Simulation summary

We ran r2SCAN+rVV10 on RbAuH (space group #65) and found that its shear modulus is 7.5 GPa, its Young's modulus is 19.8 GPa, its Poisson ratio is 0.33, its density is 6.66 g/cm³, its hydrostatic bulk modulus is 18.8 GPa and its universal anisotropy index is 5.8.
When SrNb4O6 (space group P4/mmm) is calculated with r2SCAN (remark: metallic, and in good metals electrons carry most of the heat), the electronic thermal conductivity by Wiedemann Franz at 300 K is 19 W/(m K), the bulk over shear modulus is 1.74, the longitudinal sound speed is 7.49 km/s, the transverse sound speed is 4.27 km/s, the mean sound speed is 4.75 km/s, the Debye temperature is 603 K and the minimum lattice thermal conductivity is 1.6 W/(m K).
When SrN2I2 (space group #12) is calculated with r2SCAN+rVV10 shifted to the HSE06 gap, the refractive index at long wavelengths is 1.72, the electronic permittivity is 2.95, the refractive index at 589 nm is 1.76, the birefringence at long wavelengths is 0.074, the birefringence at 589 nm is 0.079 and the Abbe number is 27.
We ran r2SCAN on Y4NiSe3 (space group Cmmm) and found that its resistivity times mean free path along worst axis is 47.5 ×10⁻¹⁶ Ω m².
When SrSn3Se4 (space group #6) is calculated with HSE06, the calculated least direct gap is 0.95 eV, the calculated band gap with spin-orbit coupling is 0.84 eV and the calculated least direct gap with spin-orbit coupling is 0.91 eV.
When Ca3SiO4Cl2 (space group P21/c) is calculated with r2SCAN shifted to the HSE06 gap, the refractive index at 589 nm (at 8° from c) is 1.74, the refractive index at 589 nm (along b) is 1.74 and the refractive index at 589 nm (nearly perpendicular to the bc plane) is 1.75.
When Pb2(PO4)I (space group #14) is calculated with r2SCAN, the mean Bader charge (Pb) is 1.43 e, the mean Bader charge (P) is 3.85 e, the mean Bader charge (O) is -1.52 e and the mean Bader charge (I) is -0.62 e.
We ran r2SCAN on Hf2TaFe3 (space group #123) and found that its elastic constant (C11) is 331 GPa, its elastic constant (C12) is 96.1 GPa, its elastic constant (C13) is 104 GPa, its elastic constant (C33) is 309 GPa, its elastic constant (C44) is 62.5 GPa and its elastic constant (C66) is 65.4 GPa.
When Pd4Ag (space group Immm) is calculated with r2SCAN, the interband ε2 (3 eV) is 9.4 and the interband ε2 (5 eV) is 5.1.
We ran r2SCAN+rVV10 on YScTe2 (space group R3m) and found that its calculated band gap is 0.00 eV.
We ran r2SCAN+U on Mn2ScO6 (space group #162) and found that its volume is 10.3 Å³/atom.
When Pb2InTaO6 (space group C2/m) is calculated with r2SCAN shifted to the HSE06 gap + SOC, the refractive index at 589 nm (along b) is 2.50, the refractive index at 589 nm (perpendicular to the ab plane) is 2.50 and the refractive index at 589 nm (along a) is 2.54.
When RbHgICl2 (space group #59) is calculated with r2SCAN+rVV10, the distance to the next valence band is 0.17 eV.
When Ba6Pt2Au (space group #162) is calculated with r2SCAN+rVV10, the bulk modulus is 15 GPa.
When PaNpVO6 (space group P-31c) is calculated with r2SCAN, the formation energy is -3.36 eV/atom.
When Rb3NaCe2S6 (space group #12) is calculated with r2SCAN+rVV10, the hole mass (along b) is 2.7 m_e, the hole mass (along a) is 2.9 m_e and the hole mass (normal to the ab plane) is 8.5 m_e.